DFT results

* (100)-oriented ordered MnSi0.5Ge0.5 surface in P2_1, No. 4, d_slab = 9.1 Å: PBEsol surface energy 1.90 J/m²
* Ga2Al2SbAs3 in Fmm2, No. 42: r2SCAN (remark: doubtful: it includes the strain energy of another functional's geometry) energy of mixing from GaAlSb2 and GaAlAs2 in the P-4m2 structure 20.04 meV/atom
* Sc2GaN3 in I4/mmm: LDA (remark: doubtful: it includes the strain energy of another functional's geometry) formation energy -1.67 eV per atom
* Sn2Si4C5Ge in Cm, No. 8, Sb_Si defect (site 1 of 4), 1 of 12 replaced: r2SCAN density of states within about 0.4 eV of the Fermi level 0.093 states/eV per atom
* HfN in I4/mmm, No. 139, H_i^{0} defect, biaxially strained by -1% in the (001) plane, cell of 32 atoms: PBE density of states within about 0.4 eV of the Fermi level 0.271 states/eV per atom
* BN in Fmm2, No. 42, two-dimensional structure, 3-layer-thick film: LDA ionization potential 5.98 eV
* CsKAgScCl6 in F-43m, No. 216, Hg_Ag defect, 1 of 4 replaced: r2SCAN (remark: doubtful) substitution energy 1.33 eV
* RbMgBO3 in P63/mmc, Zn substituting for B, 1 in 6: PBEsol+D3 (remark: doubtful: the moment doesn't fit the electron count, so bands are partly filled on this k-mesh) net spin moment of the cell 0.823 μB, largest spin moment on one atom 0.139 μB